First-principles data

Formula & Space group & System & Theory & Result \\
\hline
Cd₄RbAs₃ & R-3m, No. 166 & - & r2SCAN+rVV10 & spectrally averaged (400–700 nm) volume-normalised absorption of a small nanosphere in water 7.6 μm² per μm³ \\
Pt₈Si & Cmmm, No. 65 & wavelength: 633, thickness: 10 & PBEsol & spectrally averaged (400–700 nm) volume-normalised absorption of a small nanosphere in water 15.3 μm² per μm³; spectrally averaged (700–1350 nm) volume-normalised absorption of a small nanosphere in water 3.0 μm² per μm³; imaginary part of the interband dielectric function averaged over 800–2500 nm 51.2 \\
PtTiSi & Pnma, No. 62 & - & r2SCAN & spectrally averaged (400–700 nm) volume-normalised absorption of a small nanosphere in water 13.6 μm² per μm³ \\